Simulation summary

According to hybrid DFT (HSE06), interstitial Ru in rutile MgF2 (P42/mnm) (with the pure elements as reservoirs) (remark: a lower state may be missing; a hybrid suits this metal reservoir poorly; not checked against measurements) has a formation energy at the VBM for charge state 0 of 8.39 eV, a formation energy at the VBM for charge state -1 of 16.80 eV and a formation energy at the VBM for charge state -2 of 25.70 eV. At the r2SCAN+rVV10 level, the reaction SiH2Cl* → SiHCl* + H* (decomposition of an adsorbed fragment; the group's H moves to a surface Ge atom that is two bonds from its site, and its Si atom bonds to a surface Ge atom that is two bonds from its site) at the two atoms of one dimer (Ge-SiH2Cl and Ge-Cl) on otherwise adsorbate-free Ge(001)-2×1 at −3.0% in-plane strain (lateral cell area of 2.41 nm²) (remark: not checked against measurements; a state with two lone dangling bonds may have a lower, spin-polarized form) shows a ΔE_rxn of 0.06 eV. At the DFT-PBEsol level, a chromium-on-aluminum substitution in wurtzite aluminum nitride (P6_3mc) (neutral defect with 3 unpaired electrons) (remark: from a small supercell, whose images affect the defect strongly) shows a d_Cr–N (2 nearest N) of 1.94 Å, a Cr–N distance (3rd nearest N atom) of 1.95 Å and a 4th shortest Cr–N interatomic distance of 1.95 Å. At the RPBE//r2SCAN+rVV10 level, the ligand transfer F* + BBr3 → Br* + BFBr2, which hands Br to a top Zn atom (originally bonded to 5 F) on ZnF2(110) surface (A = 1.65 nm² per surface cell) (remark: not checked against measurements; the product has a lower form) shows an E(separated products) − E(most strongly bound state found) of 0.14 eV. At the PBEsol (partly with r2SCAN force constants) + T-matrix level, Sn on Ge's site in rutile GeO2 (P42/mnm) (neutral) (remark: not checked against measurements) shows a lowest-lying phonon scattering resonance frequency, phase-shift derived, sharp or broad of 3.7 THz. At the r2SCAN + T-matrix and Boltzmann transport level, a titanium-on-carbon substitution in 4H-silicon carbide (4H, Ti on the C(h) site, off-center (interstitial–vacancy-like), q = +1, 1 unpaired electron, 1×10²⁰ cm⁻³, no free-carrier scattering) (remark: this method missed its lab check on dopants that give free carriers; leaves out scattering by the defect's spin or reorientation) shows an average phonon-defect scattering rate at 2 THz due to the mass difference only of 0.12 ns⁻¹, an average phonon-defect scattering rate at 3 THz due to the mass difference only of 0.72 ns⁻¹, an average phonon-defect scattering rate at 4 THz due to the mass difference only of 2.8 ns⁻¹, an average phonon-defect scattering rate at 6 THz due to the mass difference only of 28 ns⁻¹, an average phonon-defect scattering rate at 8 THz due to the mass difference only of 110 ns⁻¹ and an average phonon-defect scattering rate at 12 THz due to the mass difference only of 40 ns⁻¹. At the harmonic transition-state theory on r2SCAN+rVV10//rev-vdW-DF2 level, the transfer of one hydrogen atom from SiH4* to the surface, leaving SiH3*, on CoSi(100) (Co/Si-terminated, 4.3 preadsorbed PF3/nm²) (lateral cell area: 1.17 nm²) (remark: the same calculation in rev-vdW-DF2 missed its lab check on clean surfaces' barriers; the slab's lower magnetic state isn't used) shows a log10 of the forward rate coefficient in s⁻¹ at 200 °C of 12.1, a log10 of the forward rate coefficient in s⁻¹ at 300 °C of 12.2, a log10 of the forward rate coefficient in s⁻¹ at 400 °C of 12.3, a common logarithm of the rate constant of the back reaction in s⁻¹ per site, at 300 °C and unit coverages of 10.0 and a log10 of the probability of reaction per impinging gas molecule at 300 °C, provided the layer does not block it of 0.0. According to r2SCAN+rVV10//rev-vdW-DF2, Si2H6* dissociation into SiH3SiH2* and H* on Si-terminated Mo3Si(110) with 7.4 preadsorbed Br atoms per nm² (lateral cell area: 1.35 nm²) (remark: the same calculation in rev-vdW-DF2 missed its lab check on clean surfaces' barriers; the layer rearranges into a higher form than its reference, and a lower one may exist; an adsorbed state may be short-lived) has an E_TS − E(separately adsorbed products) of 0.76 eV. According to r2SCAN molecular dynamics, the recoil ejection of SiF from the surface of rearranged form of amorphous Si3N4 with NH2 and NH, then modified (added HF: 0.9 per nm²) (kick along the outward normal to the group SiF as a whole, which has 3 Si-N bonds to the surface and whose Si lies 2.60 Å below the highest atom, 1.16 nm² cell at 0 K, one trajectory after a recoil of 17.08 eV, the departing fragment being the kicked atoms with any ligands that hung on them, less any that have broken away) (remark: a learned potential made the glass) has a magnetic moment within the departing fragment's atomic spheres at 6.48 fs of 0.00 Bohr magnetons, a magnetic moment within the departing fragment's atomic spheres at 13.16 fs of 0.00 Bohr magnetons, a magnetic moment within the departing fragment's atomic spheres at 21.65 fs of 0.00 Bohr magnetons, a magnetic moment within the departing fragment's atomic spheres at 33.05 fs of 0.00 Bohr magnetons, a magnetic moment within the departing fragment's atomic spheres at 49.48 fs of 0.00 Bohr magnetons and a magnetic moment within the departing fragment's atomic spheres at 67.75 fs of 0.00 Bohr magnetons. According to ωB97X-D3(BJ), the ligand redistribution Ta(CH3)3Cl2(g) + GeH4(g) → TaH(CH3)3Cl(g) + GeH3Cl(g) has an activation entropy at 298 K and 1 bar relative to the separated reactants on the singlet surface of -150.9 J/(mol K) and a ZPE contribution to ΔH‡ relative to the separated reactants on the singlet surface of 8.1 kJ/mol. At the r2SCAN-D4/SMD//B3LYP-D4 level, In–O bond scission in In(OH)F(H2O)-OIn(OH)2(H2O), a molecular model of In2O3, via acidic hydrolysis with H3O⁺ in water (3 more waters included explicitly, 1 mol dm⁻³ etchant, proceeds by hydrolysis) (remark: this method missed its lab check; the metal has fewer neighbors than in many solids, so may react far more easily than its film; the metal may hold too few waters; ωB97M-V's barriers on metals are below measured ones; forms with a further bridge, which can be much lower, were left out) shows a ΔG‡ at 25 °C (maximum rise in G from the reactants or any prior minimum) of 39.4 kJ/mol and a log10 of the reaction rate per bond in 1/s from the Eyring equation at 25 °C with 1 M etchant of 5.9. At the HISS level, an antimony-on-gallium substitution in zinc-blende gallium phosphide (F-43m) (μ_tot(q = +1) = 1 μB, μ_tot(q = 0) = 0 μB) (remark: such values missed their lab check) shows a Franck–Condon relaxation energy in charge state +1 after a vertical transition from charge state 0 of 0.31 eV, a Huang–Rhys factor S for relaxation in charge state +1 from the geometry of charge state 0 of 29, an energy of the effective phonon mode at charge +1, 1D configuration coordinate for the +1/0 transition of 10 meV, a Franck–Condon relaxation energy in charge state 0 after a vertical transition from charge state +1 of 0.25 eV, a Huang–Rhys factor S for relaxation in charge state 0 from the geometry of charge state +1 of 18 and an energy of the effective phonon mode at charge 0, 1D configuration coordinate for the +1/0 transition of 13 meV. At the r2SCAN + transition-state theory with a kT/h prefactor level, an O vacancy near the interface of orthorhombic HfO2(100) on amorphous SiO2 (1.8 Å into the orthorhombic HfO2 from interface 1, total charge 0, reaction: the O vacancy + H2 → 2 H on its cations) (remark: one path at one site in one model; an end point may not be fully relaxed; more than one step, with one saddle converged; not checked against measurements) shows a base-10 logarithm of the zero-point-corrected forward rate in s⁻¹ at 125 °C of 8.3 and a base-10 logarithm of the zero-point-corrected forward rate in s⁻¹ at 400 °C of 10.4. According to optB88-vdW//rev-vdW-DF2, EtCpH adsorbed on Al-terminated Ni2Al3(10-11) (EtCpH: 1-ethylcyclopentadiene) (remark: the same calculation in rev-vdW-DF2 missed its lab check) has an adsorption energy E_ads (negative = bound) of -2.05 eV and a formation energy referenced to gas-phase CH4 and H2 of 5.03 eV. According to rev-vdW-DF2 with spin-orbit coupling, AbC AcB-stacked ZrSSe on PtSe2, with ZrSSe ordered S-Zr-Se from the bottom (sites labeled bottom to top, uppercase for anions and lowercase for cations, strained to the same lattice parameter) (remark: not checked against measurements) has an E_VBM(Γ) − E_vac (top side) of -5.598 eV, a layer-projected weight of the valence band maximum (VBM) on layer 1 from the bottom of 98 %, a layer-projected weight of the valence band maximum (VBM) on layer 2 from the bottom of 2 %, an E_C(M) − E_vac,top of -5.399 eV, a layer-resolved CBM weight (layer 1, numbered bottom to top) of 2 % and a layer-resolved CBM weight (layer 2, numbered bottom to top) of 98 %. According to DFT-PBEsol, diffusion of the pair of substitutional P and a vacancy on Si sites along the (211) twin boundary in C11b WSi2 (remark: not checked against measurements) has an activation energy for migration along [1-20] of 1.26 eV, an activation energy for migration along [21-5] of 1.43 eV and an excess migration barrier over bulk for the easiest direction of 0.30 eV.